Calculations on NiRu4Al5 (P3m1) with GGA-PBEsol yield a formation energy from the elements of -0.2 eV per atom.
With HSE06+D3(BJ), we obtain for C3H7NO2Se (P212121) (remark: doubtful: it includes the strain energy of another functional's geometry) a formation energy from the elements of -0.4 eV per atom.
With HSE06 hybrid DFT, we obtain for BaPbHgO2Br2 (Cm) a formation energy from the elements of -1.5 eV per atom.
Calculations on Au2CuIn (Fm-3m) with r2SCAN meta-GGA yield a formation energy from the elements of -0.1 eV per atom.
Calculations on InGa6P3Sb4 (R3m) with DFT-LDA (remark: doubtful: it includes the strain energy of another functional's geometry) yield a formation energy from the elements of -0.1 eV per atom.
Calculations on CsZn2I5 (C2) with SCAN yield a formation energy from the elements of -1.1 eV per atom.
With r2SCAN meta-GGA, we obtain for MgZr3O (Cmcm) a formation energy from the elements of -1.1 eV per atom.
With vdW-DF-cx, we obtain for KTlZn2P2 (P-3m1) a formation energy from the elements of -0.2 eV per atom.
Calculations on Mg2PSb3 (Cmc21) with SCAN (remark: doubtful: it includes the strain energy of another functional's geometry) yield a formation energy from the elements of 0.0 eV per atom.
With MACE-MPA-0 (machine-learned potential), we obtain for CuNbS3 (C2/m) a formation energy from the elements of -0.5 eV per atom.
With GGA-PBEsol, we obtain for Pd8Si2Bi (C2/m) a formation energy from the elements of -0.5 eV per atom.
Calculations on HfTa3Si2C6 (P3m1) with MS-PBEl yield a formation energy from the elements of 0.0 eV per atom.